{"compound": "cesium tin bromide", "space_group": "P4/mbm", "system": "(001) in-plane biaxial strain of -1.5%", "method": "HSE06", "strain normal to the (001) plane [%]": 0.884}
{"compound": "Hg₂SbZr", "space_group": "I4̄m2", "system": "(001) in-plane biaxial strain of -0.8%", "method": "r2SCAN", "strain normal to the (001) plane [%]": 0.783}
{"compound": "GaTi₂Zn", "space_group": "P4/mmm", "system": "(001) in-plane biaxial strain of +1.2%", "method": "r2SCAN", "strain normal to the (001) plane [%]": -1.617}
{"compound": "In₂O₆Sr₃", "space_group": "I4/mmm", "system": "(001) in-plane biaxial strain of -1.5%", "method": "r2SCAN", "strain normal to the (001) plane [%]": 1.098}
{"compound": "I₂La₂Pb", "space_group": "R3̄m", "system": "(001) in-plane biaxial strain of -1%", "method": "HSE06+D3", "strain normal to the (001) plane [%]": 0.762}
{"compound": "ordered Cs₀.₅Na₀.₅Br", "space_group": "P4/nmm", "system": "(001) in-plane biaxial strain of -1.5%", "method": "HSE06", "strain normal to the (001) plane [%]": 0.624}
{"compound": "Ge₃W₅", "space_group": "I4/mcm", "system": "(001) in-plane biaxial strain of -2%", "method": "r2SCAN", "strain normal to the (001) plane [%]": 2.175}
{"compound": "Al₄Ga₂P₃Sb₃", "space_group": "P4̄m2", "system": "(001) in-plane biaxial strain of -2.4%", "method": "HSE06", "strain normal to the (001) plane [%]": 2.142}